{"formula": "monoclinic HfO2", "sg": "P21/c", "case": "In on Hf's site next to N on O's site, charge +3, spin 1/2, on the O site with 3 Hf at a mean 2.08 Å, about C1 symmetry, nucleus: O with 1 N at 1.34 Å, 2 Hf at 2.23 to 2.50 Å and 1 In at 2.25 Å, 1.34 Å from the atom with the most spin", "xc": "DFT-HSE06", "atomic p spin population ρ_p (PAW sphere) [electrons]": 0.130}
{"formula": "In-Zn-O in the amorphous phase (In:Zn at. ratio 1:5)", "case": "O atom (bonded to 1 In and 3 Zn; 4.00 Å from the defect) at interstitial H (charge -1; as a hydroxyl; nearest metals Zn at 2.3 Å, Zn at 2.5 Å, Zn at 2.5 Å, Zn at 2.5 Å and In at 2.8 Å)", "xc": "DFT-r2SCAN", "remark": "such values missed their lab check; a learned potential made the glass; it may ionize in a larger cell; metals trap two of the electrons, and in HSE06 such forms are almost never as stable as charge +1; includes a lasting rearrangement of the glass", "¹⁷O quadrupole coupling C_Q (eQV_zz/h) [MHz]": -1.85, "quadrupole asymmetry parameter η": 0.76}
{"formula": "hydroxylated (1̄11) surface of monoclinic ZrO₂ with 4.5 bridging OH groups per nm²", "case": "C atom (bonded to H and 2 N) of intact adsorbed imidazole, at a coverage of 0.75/nm²", "xc": "r²SCAN on r²SCAN+rVV10 geometries", "ground-state q_Bader(C) [e]": 1.05, "Bader charge of C with the core hole (hole charge included) [e]": -0.20, "adsorbate's uptake of Bader electrons in response to core ionisation (overstates the charge transfer)": 0.13}
{"formula": "amorphous In-Ga-Zn oxide (In:Ga:Zn = 5:1:6)", "case": "O atom (bonded to 3 In and 1 Zn at 1.96 to 2.22 Å), defect-free, quenched sample 7", "xc": "r²SCAN with semicore states", "remark": "such values missed their lab check; a learned potential made the glass", "¹⁷O quadrupole coupling C_Q (eQV_zz/h) [MHz]": 3.50}
{"formula": "clean (110) facet of RuAl", "case": "ordered monolayer of the carboxylic acid C19H38O2 (R-COOH → RCOO* + ½ H2, R = octadecyl), areal density 5.32 nm⁻², 2-molecule supercell", "xc": "rev-vdW-DF2", "remark": "this kind of calculation missed its lab check; r2SCAN+rVV10's magnetism here may be an artefact; such changes were mostly too negative", "Φ_coated − Φ_uncoated [eV]": -1.60}
{"formula": "gas-phase ligand-exchange reaction Mo(C₂H₅)Cl₃ + Zn(C₂H₅)₂ → Mo(C₂H₅)₂Cl₂ + Zn(C₂H₅)Cl", "xc": "transition-state theory with Eckart tunneling on r²SCAN-D4//ωB97X-D3(BJ)", "remark": "not checked against measurements; overstated, as the saddle lies below the reactants", "log10(k_∞/cm³ molecule⁻¹ s⁻¹) at 100 °C": -17.7, "log10(k_∞/cm³ molecule⁻¹ s⁻¹) at 200 °C": -17.5, "log10(k_∞/cm³ molecule⁻¹ s⁻¹) at 300 °C": -17.3, "log10(k_∞/cm³ molecule⁻¹ s⁻¹) at 400 °C": -17.2}
{"formula": "W-site Nb next to a Se-site F in an unsupported 2H-WSe₂ monolayer", "xc": "r²SCAN+rVV10", "remark": "a lower bound, as the guest's own compounds aren't counted; not checked against measurements", "neutral defect formation energy under W-rich conditions (Nb referenced to bcc Nb, F to F₂ gas) [eV]": -3.92, "neutral defect formation energy under Se-rich conditions (Nb referenced to bcc Nb, F to F₂ gas) [eV]": -4.73}
{"formula": "Ta on the Al site at the Σ3 (111)[11̄0] symmetric tilt grain boundary of CsCl-type NiAl", "case": "GB solute coverage = 1.76 atoms nm⁻²", "xc": "DFT-r2SCAN", "remark": "not checked against measurements", "segregation energy from the same sort of site in bulk NiAl (negative if bound) at the most stable site [eV]": -0.72}
{"formula": "(100) LiF surface", "case": "ligand transfer F* + SiCl(CH3)3 → Cl* + SiF(CH3)3, which hands Cl to a top Li atom (originally bonded to 5 F), A = 1.18 nm² per surface cell", "xc": "HSE06-D3(BJ)//r²SCAN+rVV10", "remark": "not checked against measurements", "adsorption energy before reaction (negative if bound) [eV]": -0.59, "reaction energy before product desorption, relative to the separated reactants [eV]": 0.17, "energy of the separated products relative to the separated reactants, in the most stable surface configuration found [eV]": -0.20}
{"formula": "the gas-phase dissociative electron attachment e⁻ + RuH(iPr-amd)(CO)2 → Ru(iPr-amd)(CO)2⁻ + H", "case": "iPr-amd: N,N'-diisopropylacetamidinato", "xc": "PBE0-D3(BJ)//ωB97X-D3(BJ)", "remark": "not checked against measurements", "thermochemical threshold E_th(0 K) [eV]": 1.07}
{"formula": "w-AlN", "case": "(Si_{Al} + Ti_{Al}) complex, charge 0, spin 1, about C1 symmetry, nucleus: Al with 4 N at 1.85 to 1.91 Å, 2.95 Å from the atom with the most spin", "xc": "PBEsol on HSE06 geometries", "remark": "the isotropic part lacks core polarization", "isotropic ²⁷Al HFCC [MHz]": 11.8, "axial part b of the aluminum-27 hyperfine interaction (A∥ = A_iso + 2b) [MHz]": 0.42}
{"formula": "HfSiO₄", "sg": "I4₁/amd", "case": "(La_{Hf} + V_{O}) complex, ground-state configuration in each charge state", "xc": "DFT-HSE06", "remark": "not checked against measurements", "lowest eigenvalue of the elastic dipole tensor in charge state -1, with the Fermi level at the VBM (positive for lattice expansion) [eV]": 13.1, "intermediate principal value of the force dipole tensor (elastic dipole, positive for dilation of the crystal) in the -1 charge state, E_F at the valence band top [eV]": 20.1, "largest eigenvalue of the defect force-dipole tensor at charge -1, with the Fermi level at the valence band edge (positive when the defect expands the lattice) [eV]": 21.1}
{"formula": "PH₃ over a complete fcc-hollow H adlayer on Co(0001)", "case": "associative (non-dissociative) adsorption at 1.19 nm⁻²", "xc": "rev-vdW-DF2", "remark": "not checked against measurements", "E_ad (negative values indicate attraction to the surface) [eV]": -0.23}
{"formula": "B diffusion along the coincidence interface of Mo(110) with Si-terminated 3C-SiC(111)", "case": "matched at 6:5 surface cells, rotated by 19.5°, SiC strained by 2.3% and 0.2%", "xc": "DFT-r2SCAN", "remark": "this method missed its lab check; an idealized interface; some host atoms leave their sites in the lowest form", "boron interstitial migration energy in the [1̄11] direction [eV]": 1.11, "boron interstitial migration energy in the [11̄2] direction [eV]": 1.88}
{"formula": "HfO₂:Lu (Pca2₁, 6.25% cation-site substitution, 1.56% of O sites vacant for charge balance)", "case": "ε = -2% (biaxial), (001) film, Hf₃₀Lu₂O₆₃ SQS supercell, uniform P reversal, oxygen moving across the cation planes via a Pbcm structure", "xc": "DFT-r2SCAN", "remark": "the same calculation in r2SCAN+rVV10 missed its lab check; real films switch at far lower fields", "intrinsic coercive field from max. dE/dP along the path, forward switching [MV/cm]": 21.4, "intrinsic coercive field from max. dE/dP along the path, backward switching [MV/cm]": 21.3}
{"formula": "gaseous GaMe(Me-amd)", "case": "name: (N,N'-dimethylacetamidinato)(methyl)gallium", "xc": "binary-encounter-Bethe (BEB) theory on G0W0 levels//ωB97X-D3(BJ)", "remark": "not checked against measurements", "electron-impact total ionization cross section (TICS) at 50 eV [Å²]": 21.4, "electron-impact total ionization cross section (TICS) at 70 eV [Å²]": 22.6, "electron-impact total ionization cross section (TICS) at 100 eV [Å²]": 21.9, "electron-impact total ionization cross section (TICS) at 200 eV [Å²]": 17.6, "electron-impact total ionization cross section (TICS) at 500 eV [Å²]": 10.6, "electron-impact total ionization cross section (TICS) at 1000 eV [Å²]": 6.51}
{"formula": "hydroxylated α-Al2O3(0001), with 5.1 terminal OH and 5.1 bridging OH per nm²", "case": "reaction O-H* + ZrCp(NMe2)3 → O-Zr(C5H5)(NMe2)2* + HNMe2 (first ligand exchange), 1.37 nm² cell", "xc": "RPBE//r²SCAN+rVV10", "remark": "not checked against measurements; other bonds change too", "energy of the separated products relative to the separated reactants [eV]": -0.17, "reaction energy ΔE, separated reactants → adsorbed products (before desorption) [eV]": 0.26, "energy of desorption of the gaseous product [eV]": -0.43}
{"formula": "amorphous oxide with a metal composition of In:Ga:Zn = 5:1:3", "case": "In atom (bonded to 5 O and 1 H; to 5 O without the defect; 1.93 Å from the defect) at an O vacancy with one H 3.7 Å away (charge +1; as H on metal; the missing O was bonded to 3 In and 1 Zn; the metals nearest to the vacant site are Zn at 1.6 Å, In at 2.1 Å, In at 2.6 Å, Zn at 3.0 Å and In at 3.0 Å)", "xc": "DFT-r2SCAN", "remark": "not checked against measurements; a learned potential made the glass; without the cell's charged background, about 0.2 eV higher per unit of positive charge; with the core hole its sign may differ", "initial-state indium 1s core-electron binding energy minus its mean value in the film without defects [eV]": 0.19, "initial-state In 1s core-level binding energy shift relative to the same atom in the defect-free structure [eV]": 0.15}
{"formula": "amorphous SiO2 with 4.1 OH per nm²", "case": "band of the Si-O stretch of OH bonded to Si (the 3rd highest in wavenumber of 3 such; one mode per cell) at the reacting site after the step (O)2Hf(NEtMe)2* + H2O → (O)2Hf(NEtMe)(OH)* + HNEtMe (earlier: Hf(NEtMe)4 binds at O-H and loses NEtMe as HNEtMe, then the grafted group loses NEtMe as HNEtMe to another O-H), 1.5 nm² cell", "xc": "rev-vdW-DF2", "remark": "such values missed their lab check in r2SCAN+rVV10; one small patch, and a learned potential made the glass; the product may have lower forms", "harmonic wavenumber [cm^-1]": 876}
{"formula": "reaction MoHCp2* → MoH(Cp)* + (Cp)* on Mo(111)", "xc": "harmonic transition-state theory on rev-vdW-DF2", "remark": "this method missed its lab check on barriers; an adsorbate's ring lies on the surface, and has nearly left its metal", "log10 of the forward rate constant in s⁻¹ at 200 °C": 10.1, "log10 of the forward rate constant in s⁻¹ at 300 °C": 10.5, "log10 of the forward rate constant in s⁻¹ at 400 °C": 10.9}
{"formula": "Ga-on-Hf substitutional defect near the amorphous HfO₂/amorphous InGa₃Zn₂O₈ heterointerface", "case": "a-HfO₂ side, 6.1 Å from interface 1, site with 7 O nearest neighbors", "xc": "HISS", "remark": "one site in one model; shallow levels aren't counted; includes a wider rearrangement of the stack; a charge that is stable in HSE06 wasn't tried in r2SCAN", "most stable defect charge state with the Fermi energy at the amorphous InGa₃Zn₂O₈ valence-band edge [e]": 2, "defect charge state with the Fermi level at the conduction band edge of amorphous InGa₃Zn₂O₈ [e]": -1}
{"formula": "clean Rh(111) surface", "case": "C atom (in C4H10NSi; bonded to 2 H, N and C; one of 2 alike) of reacted SiH3(NEt2) (split into C4H10NSi (on Rh) and 3 × H (on Rh)), at a coverage of 1.01/nm²", "xc": "r²SCAN on r²SCAN+rVV10 geometries", "remark": "other products may be lower; the hole is probably overscreened in this small cell", "Bader charge of C with the core hole (hole charge included) [e]": -0.73, "adsorbate's uptake of Bader electrons in response to core ionisation (overstates the charge transfer)": 0.56}
{"formula": "B on Si's site with added H near the interface of SiO2 on Si0.75Ge0.25(001) strained to Si", "case": "depth in Si₀.₇₅Ge₀.₂₅ = 3.5 Å, relative to interface 1", "xc": "DFT-HSE06", "remark": "one site in one model; one charge is only metastable; its depth differs with its charge; this method missed its lab check", "energy of the -1/-2 transition level relative to the valence-band edge of Si₀.₇₅Ge₀.₂₅ [eV]": 1.21}
{"formula": "YAl₃N₄", "sg": "Cm", "case": "Se_{N} defect, chemically ordered alloy, 2a site, 4 Al neighbors, mean bond length 2.02 Å", "xc": "DD-RSH-CAM", "nearest-neighbor Se-Al distance (charge state +1) [Å]": 2.42, "off-center displacement of Se (charge state +1) [Å]": 0.12, "nearest-neighbor Se-Al distance (charge state 0) [Å]": 2.54, "off-center displacement of Se (charge state 0) [Å]": 0.13}